DFT results

| compound | space group | system | functional | result |
|---|---|---|---|---|
| Ca3Ir2Zn3(001) | Cmcm | 22.2 Å thin film | HISS | theoretical E_gap 0.0 eV |
| Sr4CaZn | P4/mmm | (101) surface, 11.5 Å film | PBEsol | average nearest-neighbor distance 3.520 Å; slab thickness between the outermost nuclei 10.24 Å; separation of the closest pair of atoms 3.116 Å |